Calculated properties

## tantalum nitride Ta$_{2}$N (P-31m), Cu diffusing interstitially
DFT (r2SCAN) results
net Bader charge of the Cu atom in the transition state: -0.88 e
Cu magnetic moment at the saddle point: 0.0 μ_B
relaxation volume ΔV$_{rel}$ at the transition state: 13.5 Å³
shortest Cu-Ta interatomic distance at the saddle point: 2.17 Å
shortest Cu-N interatomic distance at the saddle point: 2.71 Å

## regular Ga atom (as a self-trapping site) near the interface of amorphous HfO2 on amorphous InGaZnO4, 4-coordinated site (all O) in amorphous InGaZnO$_{4}$, 6.4 Å away from interface 1
hybrid DFT (HSE06) results
remark: one site in one model
net spin moment of the cell at charge 0: 0.00 μ_B

## non-crystalline Ga-Zn oxide of metal composition Ga:Zn = 1:5, Zn atom (bonded to 4 O; 3.86 Å from the defect) at an O vacancy holding one H (charge +1; as H on metal; the missing O was bonded to 1 Ga and 2 Zn; nearest metals Ga at 1.9 Å, Zn at 2.0 Å, Zn at 2.6 Å, Zn at 2.8 Å and Zn at 2.9 Å)
LAK on r²SCAN geometries results
remark: such values missed their lab check; a learned potential made the glass; includes a lasting rearrangement of the glass
C_Q(⁶⁷Zn): -20.8 MHz

## surface dissociation step N$_{2}$H$_{4}$* + * → NH$_{2}$NH* + H* on Hf/N-terminated HfN(100)
optB88-vdW//rev-vdW-DF2 results
remark: the same calculation in rev-vdW-DF2 missed its lab check; the program warned about an electronic state; the barrier may be too low, as DFT didn't follow the whole path
energy barrier for the surface reaction from the adsorbed initial state: 0.71 eV

## gas-phase reaction [HfI4]2 → 2 HfI4
PBE0-D3(BJ) results
remark: not checked against measurements
ΔH_298K of dissociation: 39.2 kJ/mol
ΔS of reaction at T = 298 K and p = 1 bar: 162 J/(mol K)

## H/Ge(001)-(2×1), H-covered everywhere but the reaction site, reaction NH3(g) → NH2* + H* (dissociative adsorption) at the two atoms of one dimer (bare Ge and bare Ge), periodic surface cell, 2.56 nm²
transition-state theory on HSE06-D3(BJ)//r²SCAN+rVV10 results
remark: r2SCAN+rVV10 missed its lab check on barriers
log10 of the reaction rate per free site in s⁻¹ from the gas at 1 Torr and 300 °C: 1.0
log10 of the reaction rate per free site in s⁻¹ from the gas at 1 Torr and 400 °C: 1.1
log10 of the reaction rate per free site in s⁻¹ from the gas at 1 Torr and 500 °C: 1.3
log10[k(300 °C)/s⁻¹], starting from the adsorbed state: 2.0
log10[k(400 °C)/s⁻¹], starting from the adsorbed state: 3.5
log10[k(500 °C)/s⁻¹], starting from the adsorbed state: 4.6

## monoclinic Hf$_{0.5}$Zr$_{0.5}$O$_{2}$ of space group P21/c doped with Al (12.5% of cation sites) and Si (6.25% of cation sites), compensated by vacancies on 3.12% of O sites, no applied stress, one SQS realization with cell contents Hf$_{13}$Zr$_{13}$Al$_{4}$Si$_{2}$O$_{62}$
r²SCAN+rVV10 results
monoclinic angle: 99.7 deg
volume per cation: 33.94 Å³

## amorphous InGaZnO_x (In/Ga/Zn molar ratio 1/3/2), O atom (neighbours Ga at 1.87 Å (which has 4 O), Zn at 2.01 Å (5 O), In at 2.14 Å (4 O); 5.27 Å from the defect) at an O vacancy holding one H (charge 0; as H on metal; the missing O was bonded to 2 Ga and 1 Zn; nearest metals Ga at 1.9 Å, Zn at 1.9 Å, Ga at 2.5 Å, Ga at 3.2 Å and In at 3.4 Å)
DFT (r2SCAN) results
remark: a learned potential made the glass; this form is never the stable one in HSE06
local s spin magnetization inside the PAW sphere: 0.012 electrons
p-electron spin moment of the atom within its PAW sphere: 0.091 electrons

## OSG (SiCOH) with one methyl group per three Si atoms (modeled as Si$_{30}$C$_{10}$O$_{55}$H$_{30}$), one CO molecule, at the migration bottleneck of one glass model, centred 1.69 Å from the nearest atom before gas insertion, tightest contact 2.41 Å from guest O to host H
rev-vdW-DF2 on r²SCAN+rVV10 geometries results
remark: not checked against measurements; the glass is a bond-switching model
E$_{TS}$ − E$_{gas}$ for permeation (TS: highest point of the easiest path through the glass, gas: free-gas reference state): 0.48 eV

## isolated neutral Ru–Bi atom pair, lowest state found, referenced to the free atoms
scalar-relativistic r²SCAN results
remark: not checked against measurements; lacks spin-orbit coupling, which matters here
interaction energy ΔE$_{int}$ at 1.2 Å: 133.5 eV
interaction energy ΔE$_{int}$ at 1.3 Å: 88.17 eV
interaction energy ΔE$_{int}$ at 1.4 Å: 57.60 eV
interaction energy ΔE$_{int}$ at 1.5 Å: 36.99 eV
interaction energy ΔE$_{int}$ at 1.6 Å: 23.39 eV
interaction energy ΔE$_{int}$ at 1.8 Å: 8.087 eV

## amorphous In-Ga-Zn oxide (In:Ga:Zn = 10:1:1), Ga atom (bonded to 5 O at 1.86 to 2.12 Å), defect-free, quenched sample 1
r²SCAN with semicore states results
remark: such values missed their lab check; a learned potential made the glass
⁷¹Ga quadrupolar coupling constant C_Q: -23.4 MHz

## gaseous Cu(acac)(PF3), name: (acetylacetonato)(trifluorophosphine)copper
r²SCAN-D4//ωB97X-D3(BJ) results
remark: not checked against measurements
adiabatic ionization energy: 7.98 eV
adiabatic electron affinity (AEA): 0.36 eV
first VDE of the corresponding monoanion: 2.82 eV

## gaseous 1,3,5-C6H3F3, name: 1,3,5-trifluorobenzene
ωB97M-V//ωB97X-D3(BJ) results
remark: the ion is at best metastable
adiabatic electron affinity (AEA): -0.59 eV

## non-crystalline In-Ga oxide of metal composition In:Ga = 1:1, In atom (bonded to 5 O; 2.66 Å from the defect) at interstitial H (charge +1; as a hydroxyl; nearest metals In at 2.6 Å, In at 2.7 Å, Ga at 2.8 Å, In at 2.8 Å and Ga at 2.9 Å)
DFT (r2SCAN) results
remark: such values missed their lab check, which had only other elements; a learned potential made the glass
¹¹⁵In quadrupolar coupling constant C_Q: 264 MHz
η (EFG): 0.25

## pristine Si(001)(2×1), band of the wag of BH2 bonded to two Ge (one mode per cell) at the reacting site after the step BH3(g) → BH2* + H* (at the two atoms of one dimer (bare Ge and bare Ge)), supercell cross-section 2.4 nm²
r²SCAN+rVV10 results
remark: not checked against measurements; this method's intensities are noisy on Si and Ge, and weak ones by twofold or more; the product may have lower forms
out-of-plane IR intensity per cell: 1.7 km/mol

## niobium arsenide NbAs (I4$_{1}$md), isolated [110] wire in vacuum, 0.8 nm in diameter,, 14-atom Nb$_{7}$As$_{7}$ repeat unit, axial transport at 300 K
PBEsol + non-self-consistent spin-orbit coupling on rescaled r²SCAN geometries results
remark: not checked against measurements; partly reconstructed from the ideal cut
ballistic conductance G$_{b}$: 2.16 G₀
Sharvin conductance per unit area: 0.336 ×10¹⁵ S/m²
ballistic conductance per unit area relative to bulk: 6.43
bulk-normalized conductivity (CRTA, same τ as bulk): 4.54

## a-InGaZnO$_{4}$ (low density, 5.53 g/cc), Zn atom (bonded to 5 O; 3.92 Å from the defect) at an O vacancy (charge 0; the missing O was bonded to 1 In, 2 Ga and 1 Zn; nearest metals Zn at 1.5 Å, Ga at 1.7 Å, Ga at 2.3 Å, In at 2.4 Å and Ga at 3.7 Å)
DFT (r2SCAN) results
remark: not checked against measurements; a learned potential made the glass; with the core hole its sign may differ
Zn 1s binding energy shift without final-state effects, relative to the Zn average in the defect-free film: 0.07 eV
initial-state chemical shift of the Zn 1s XPS binding energy from the same atom's defect-free value: 0.01 eV

## gas-phase dissociation acnac → CH3CCHC(O)CH3 + NMe, parent molecule: the neutral radical of the 4-methylamino-3-penten-2-onato ligand
r²SCAN-D4//ωB97X-D3(BJ) results
remark: not checked against measurements
D_0: 3.86 eV

## acid hydrolysis of the Ge–O bond in the GeO$_{2}$ cluster model Ge(OH)$_{2}$F-OGe(OH)$_{3}$ by aqueous H$_{3}$O⁺, 3 extra explicit H2O, [etchant] = 1 M, associative pathway
r²SCAN-D4/SMD//B3LYP-D4 results
remark: this method missed its lab check; probably too high, as the hydronium must stay beside the bond
Gibbs free energy barrier at 25 °C (largest rise from the reactants or any preceding minimum): 42.4 kJ/mol
common logarithm of the transition-state theory (TST) rate per bond per second in 1 molar etchant at 25 °C: 5.4

## Mo substituting for Si at the coincidence interface of tetragonal MoSi2(110) with β-Si3N4(0001), Γ = 1/0.53 nm⁻² (antisite atoms), 3:1 surface-cell registry, azimuthal rotation 29.9°, Si$_{3}$N$_{4}$ strained 3.1% and 2.8%
DFT (PBEsol) results
remark: the same calculation in r2SCAN missed its lab check; an idealized interface, with no sites tried inside the Si3N4; the fracture surfaces are metastable; includes a transfer of charge that parted faces wouldn't have
per-antisite change in the ideal work of separation (Rice–Wang), Si$_{3}$N$_{4}$ fracture surface, negative if embrittling: 2.62 eV

## sinoite (Si$_{2}$ON$_{2}$), interstitial Zn atom (Zn$_{\mathrm{i}}$), Δμ$_{i}$ = 0 for all elements, relative to the elemental phases
hybrid DFT (HSE06) results
remark: a lower state may be missing; not checked against measurements
formation energy (E$_{F}$ = E$_{g}$/2): 3.52 eV
defect charge state q (E$_{F}$ at midgap): 1 e
E$_{form}$ at the VBM (q = +2): -2.78 eV
E$_{form}$ at the VBM (q = +1): 0.22 eV
E$_{form}$ at the VBM (q = 0): 3.67 eV
E$_{form}$ at the VBM (q = -2): 15.21 eV

## Al$_{7}$BN$_{8}$ (Cm), B-site Mg (Mg$_{\mathrm{B}}$), ordered alloy, chemical potentials referenced to the elemental phases
hybrid DFT (HSE06) results
remark: not checked against measurements
formation energy (E$_{F}$ = E$_{g}$/2): -1.36 eV
defect charge state q (E$_{F}$ at midgap): -1 e
E$_{form}$ at the VBM (q = 0): 0.80 eV
E$_{form}$ at the VBM (q = -1): 1.17 eV

## Hf/C co-substituted wurtzite AlN (4.17% of cation sites Hf, 4.17% of anion sites C), single-domain, fully relaxed Al$_{46}$Hf$_{2}$C$_{2}$N$_{46}$ supercell, one special quasi-random structure
DFT (PBEsol) results
remark: the same calculation in r2SCAN+rVV10 missed its lab check
piezoelectric strain constant d$_{33}$: 8.5 pm/V
piezoelectric strain constant d$_{31}$: -3.3 pm/V
piezoelectric strain constant d$_{15}$: -2.7 pm/V
thin-film piezoelectric coefficient d33,f along c, substrate-clamped: 6.35 pm/V

## HNEt2 adsorbed on α-cristobalite SiO2(101) with 2.4 OSiMe3 and 2.4 OH per nm², coverage 0.61 per nm², intact
r²SCAN+rVV10 results
remark: distant slab atoms move, so it may depend on the cell's size; one of several forms of this termination
d$_{min}$(H···N) for O-H···N hydrogen bonds donated by the surface: 1.67 Å
largest adsorption-induced change in C-N bond length: 0.011 Å